First-principles data

| compound | space group | system | experiment | method | calculated band gap [eV] |
|---|---|---|---|---|---|
| baria | P63/mmc | - | BaO (phase not stated): band gap = 3.8 eV (123 to 303 K) | GLLB-SC | 5.2 |
| diniobium pentoxide | C2/m | under uniaxial strain of +1% in the [001] direction | unstrained Nb2O5 (amorphous): band gap = 3.4 eV | PBEsol | 2.6 |